With DFT (r2SCAN), we obtain for Hf2SiO6 in P312 a volume of 11 Å³/atom. Calculations on PdOs2O6 in Immm with DFT (r2SCAN) yield a shear modulus of 106 GPa and a Young's modulus of 276 GPa. Calculations on CaMg3Nb5 in P4/nmm with DFT (r2SCAN) yield a volume of 21 Å³/atom. With DFT (r2SCAN), we obtain for Ti7MnC8 in Fm-3m a bulk modulus of 259 GPa. With DFT (r2SCAN), we obtain for BaYCuO3 in P21/c a formation energy of -2.6 eV/atom. With r2SCAN+U, we obtain for Mn2O(PO4) in C2/c a lead of the best altermagnetic order over the best other of 0.0 meV per magnetic atom. Calculations on CsRbPa2Te6 in Fm-3m with hybrid DFT (HSE06) yield a computed least direct gap of 0.82 eV. Calculations on YCo2NiZn2 in Cmmm with DFT (r2SCAN) yield a volume of 15 Å³/atom. With DFT (r2SCAN), we obtain for Ni3AlO6 in P-3m1 (remark: the magnetic order is undecided) a net magnetic moment of 0.3 μB/atom. Calculations on Cs4Li2Cu4CoAlF24 in P1 with r2SCAN+U yield a volume of 14 Å³/atom. With DFT (r2SCAN), we obtain for KLiHgGe in P21/m a bulk modulus of 13 GPa. Calculations on La4Zn5P in P-1 with DFT (r2SCAN) (remark: the magnetic order is undecided) yield a net magnetic moment of 0.0 μB/atom.